compound & case & theory & remark & ¹¹⁵In quadrupolar coupling constant C_Q [MHz] \\
\hline
amorphous In-Zn oxide (In:Zn = 2:1) & In atom (bonded to 5 O; 3.85 Å from the defect) at an O vacancy holding two H (charge +2; as one H on metal and a hydroxyl; the missing O was bonded to 1 In and 2 Zn; nearest metals Zn at 1.7 Å, In at 2.1 Å, Zn at 2.5 Å, In at 3.4 Å and In at 3.5 Å) & HSE06 on r²SCAN geometries & such values missed their lab check, which had only other elements; a learned potential made the glass & -204 \\